Computed values

formula & system & method & remark & energy of reaction for the conversion [eV] \\
\hline
bare (0001) face of alpha-phase Al2O3 & reaction Al* + In(CH3)3(g) → [1 In in Al's place]* + Al(CH3)3(g) at a top Al atom (originally bonded to 3 O), periodic surface cell, 1.37 nm² in area & RPBE//r2SCAN+rVV10 & not checked against measurements & 3.29 \\